Calculations on tetragonal Fe-Co-Pt-Ni compound Fe<sub>6</sub>Co<sub>3</sub>PtNi<sub>2</sub> (P4/mmm) with LDA yield a density of states within about 0.4 eV of the Fermi level of 1.186 states/eV per atom, a spin polarisation near the Fermi level of -38.23 % and a largest spin moment on one atom of 2.572 μB.
With r2SCAN, we obtain for gallium incorporated on the titanium sublattice in lithium niobate-type magnesium titanium trioxide (1 in 8) a net spin moment of the cell of 1 μB and a largest spin moment on one atom of 0.210 μB.
With vdW-DF3-opt2, we obtain for a sheet of ZrPt2S6 (C2/m) (2 layers) (remark: doubtful: the cells may differ in a second way, such as a distortion that only some of them made, so their differences needn't come from the stated change) a calculated smallest direct gap of 1.253 eV.
With PET-OMAD-S (machine-learned potential), we obtain for a neutral magnesium-on-rhodium antisite defect in rhombohedral Sr-Mg-Rh compound SrMg<sub>2</sub>Rh (R3m) (32-atom cell, from the pure elements) a formation energy of 1.44 eV.
Calculations on PbS2 (Pnnm) with evGW0@PBEsol yield a calculated band gap of 0.99 eV.
With PBEsol, we obtain for the trigonal Pd-Cu-In compound Pd<sub>2</sub>CuIn(11-20) surface (P3m1) (8.7 Å film) a surface energy of 0.66 J/m².
Calculations on Si substituting for Ge (9-fold site) in LaRh6Ge4 (P-6m2) (25% Si) with GAM yield a density of states within about 0.4 eV of the Fermi level of 0.408 states/eV per atom.
Calculations on the (001) surface of GaMoO4F (P4/nmm) (8.0 Å film) with SCAN+rVV10 yield an electron affinity of 4.88 eV.
With PBEsol, we obtain for Pb substituting for Mg in Mg3Pt3Al2 (P63/mcm) (1 in 12) a density of states within about 0.4 eV of the Fermi level of 0.330 states/eV per atom.
Calculations on neutral oxygen in an interstitial position in orthorhombic Mg-Rh compound Mg<sub>2</sub>Rh (Cmcm) (36-atom cell, Mg-rich) with HSE06 (remark: doubtful: it includes the strain energy of another functional's geometry) yield a formation energy of -2.60 eV.
Calculations on the (110) surface of FeZn2 (I4/mmm) (5.5 Å film) with PBEsol+DMFT yield a calculated band gap of 0.00 eV.
Calculations on tin incorporated on the aluminum sublattice in tetragonal Pd-Cu-Al compound Pd<sub>2</sub>CuAl<sub>4</sub> (P4/mmm) (1 in 16) with PBEsol yield a density of states within about 0.4 eV of the Fermi level of 0.289 states/eV per atom.
Calculations on LaY3Sn4 (Cm) with r2SCAN yield a volume of 28.8 Å³ per atom.
Calculations on Zr substituting for Ta (site 1 of 2) in TaIr3 (R-3m) (1 in 12) with optB88-vdW (remark: doubtful: it includes the strain energy of another functional's geometry) yield a substitution energy of -0.18 eV.
Calculations on the tetragonal magnesium vanadium oxide Mg<sub>4</sub>VO<sub>5</sub>(001) surface (I4/m) (8.5 Å film) with rMS-RPBEl (remark: not the ground state; doubtful: it includes the strain energy of another functional's geometry) yield a surface energy of 0.81 J/m².
With HSE06, we obtain for the (100) surface of MgLaPdSi2 (I-4m2) (12.5 Å film) a calculated band gap of 0.00 eV.
Calculations on the rhombohedral titanium cobalt silicide TiCoSi<sub>4</sub>(11-20) surface (R-3m) (5.4 Å film) with SCAN+rVV10 yield a density of states within about 0.2 eV of the Fermi level of 0.531 states/eV per atom.
With HSE06, we obtain for a neutral polonium-on-strontium antisite defect in monoclinic MgSr<sub>2</sub>PoO<sub>6</sub> (C2/m) (30-atom cell, from the pure elements) (remark: doubtful: it includes the strain energy of another functional's geometry) a formation energy of 5.38 eV.
With PBEsol+DMFT, we obtain for Co substituting for Ni (site 1 of 3) in Ni7Ge (P-6m2) (7.14% Co) a largest lasting moment of a d shell in the paramagnet of 1.219 μB and a largest instantaneous moment of a d shell of 1.734 μB.
With HSE06, we obtain for arsenic incorporated on the silicon sublattice in orthorhombic hafnium palladium silicide Hf<sub>2</sub>PdSi<sub>2</sub> (Immm) (1 in 16) a density of states within about 0.4 eV of the Fermi level of 0.390 states/eV per atom.
Calculations on orthorhombic mercury zinc telluride HgZn<sub>2</sub>Te<sub>3</sub> (Imm2) with PBEsol yield a lowest optical phonon at the zone centre (negative if imaginary) of 30.91 cm⁻¹.
With r2SCAN, we obtain for a slab model of the (010) surface of W-Ga-Al compound W<sub>2</sub>Ga<sub>2</sub>Al<sub>7</sub> (about 12 Å thick (on the ordered crystal's own axes), with In for the outermost Ga) a density of states within about 0.2 eV of the Fermi level of 0.425 states/eV per atom.
Calculations on Sc6Ru5 (Immm) with MACE-MPA-0 (machine-learned potential) yield an elastic Debye temperature of 324.2 K.
With HSE06, we obtain for bismuth incorporated on the tellurium sublattice in a sheet of WSTe (1 in 12) (remark: doubtful) an ionization potential of 5.19 eV.